DFT results

GGA-PBEsol run on monoclinic ordered ZnGa₀.₅Al₁.₅O₄ [Cm] finished: E_f = -2.40 eV per atom
MS-B86bl run on trigonal Al₂B₂CrNb₃ [P3m1] finished: E_f = -0.30 eV per atom
BEEF-vdW run on Hf3Ti2S5Se5 [Cm] finished: E_f = -1.36 eV per atom
GGA-PBEsol run on Ba2Al2P2O [I4/mmm] finished: E_f = -1.20 eV per atom